DFT results

According to HISS, the (100) surface of Ra2GeO4 (I4/mmm) (10.1 Å film) has a calculated smallest direct gap of 3.218 eV. According to HSE06, the Al4CoY2Ge2(001) surface (I4/mmm) (9.7 Å film) has a calculated band gap of 0.00 eV. At the HSEsol level, the Al2BP2As(100) surface (I-4m2) (9.1 Å film) shows an ionization energy of 5.40 eV. At the PBEsol level, the point defect Ga_{Ge} in GeSiO4 (I-4) (1 in 5) shows a net spin moment of the cell of 1 μB and a largest spin moment on one atom of 0.135 μB. At the PBEsol level, Se substituting for P in Cu2PS4 (I-42m) (1 in 8) shows a density of states within about 0.4 eV of the Fermi level of 0.643 states/eV per atom. At the r²SCAN level, Ag3Sc3Te2Se4 (C2/m) shows an energy of formation of -1.16 eV/atom. According to r²SCAN, the point defect K_{Sr} in SnGa4Pt3Sr2 (P-4m2) (1 in 8) has a lattice constant a of 4.372 Å, a lattice constant c of 10.84 Å, a mean distance from the doped site to its 16 nearest neighbours of 3.417 Å and a change in volume per atom of 0.185 %. According to PBEsol, a neutral Mn-on-Ni antisite in Ca3MnNiO6 (R-3c) (44-atom cell) (remark: not the ground state; doubtful: the moment doesn't fit the electron count, so bands are partly filled on this k-mesh) has a net spin moment of the cell of 22.67 μB and a largest spin moment on one atom of 4.022 μB. At the HSE06 level, Al2SrTe4 (P4/nbm) shows a calculated widest gap near the Fermi level of 2.181 eV and a calculated gap between filled and empty levels of 2.181 eV. According to BEEF-vdW, the point defect Cu_{Si} in Zn2SiO4 (I-42d) (1 in 4) has a net spin moment of the cell of 3 μB and a largest spin moment on one atom of 0.961 μB. According to HSE06, the neutral point defect V_{Al} in AlTaHf2C3 (R3m) (28-atom cell, from the pure elements) (remark: doubtful: it includes the strain energy of another functional's geometry) has a defect formation energy of 4.40 eV. At the r²SCAN+rVV10 level, a two-dimensional crystal of AsSe2 (C2/m) (1 layer) shows an energy of formation of 0.02 eV/atom. At the HSE06 level, the point defect W_{Nb} in Pd2Nb (Immm) (11.1% W) shows a density of states within about 0.4 eV of the Fermi level of 0.481 states/eV per atom. At the HSE06 level, the (100) surface of V5Si (Cmmm) (8.1 Å film) (remark: doubtful: it includes the strain energy of another functional's geometry) shows a surface energy of 2.74 J/m2. According to r²SCAN, the neutral point defect Fe_{In} in InZnFe6N2 (Fm-3m) (40-atom cell, from the pure elements) (remark: doubtful: it includes the strain energy of another functional's geometry) has a defect formation energy of -0.92 eV. According to PET-OMat-S (machine-learned potential), the point defect Cl_{S} (3-fold site) in Chevrel-phase Mo3S4 (1 in 16) has a substitution energy of -0.61 eV.